DFT results

- HfO2(-111) (monoclinic, clean surface), Si atom (bonded to 2 H and 2 N, and to O of the surface) of intact adsorbed SiH2(NHtBu)2, θ = 0.76 nm⁻²: PBEsol ΔSCF on r²SCAN+rVV10 geometries (remark: not checked against measurements; at best metastable, as a reacted form is lower) core-level Si 2p3/2 binding-energy shift (relative to Si bonded to 2 H and 2 N in gaseous SiH2(NHtBu)2) 0.47 eV
- adsorbate-free β-Si3N4(10-10), Si atom (in SiH3; bonded to 3 H, and to N of the surface) of reacted SiH4 (split into SiH3 (on N) and H (on Si)), θ = 0.76 nm⁻²: PBEsol ΔSCF on r²SCAN+rVV10 geometries (remark: not checked against measurements; other products may be lower) core-level Si 2p3/2 binding-energy shift (relative to Si bonded to 4 H in gaseous SiH4) -0.66 eV